Calculated properties

| compound | system | theory | remark | activation barrier from reactants adsorbed at infinite separation [eV] |
|---|---|---|---|---|
| hfac* + CH3OH* → Hhfac* + CH3O* on Ru(0001) | Hhfac: hexafluoroacetylacetone (enol), hfac: hexafluoroacetylacetonate | RPBE//rev-vdW-DF2 | a lower minimum lies just before the saddle | 0.33 |
| Ir(111) surface reaction Cp + O → cyclo[CCHCHCHCH] + OH (all species adsorbed) | - | RPBE//rev-vdW-DF2 | - | 1.71 |
| the reaction SiH4* + F* → SiH3* + HF* on Mo(110) precovered with 7.1 F per nm² | 1.12 nm² cell | rev-vdW-DF2 | this method missed its lab check on clean surfaces' barriers; the layer rearranges into a higher form than its reference, and a lower one may exist; an adsorbed state may be short-lived; it may split as it lands; only an estimate, as no saddle converged | 1.40 |
| Rh(111) surface reaction step Al(CH3)2(s) + RhF6(s) → Al(CH3)2F(s) + RhF5(s), with (s) denoting an adsorbed surface species | - | RPBE//rev-vdW-DF2 | the saddle is only one stage's, and another may be higher; a lower minimum lies just before the saddle; DFT didn't follow the whole path | 0.47 |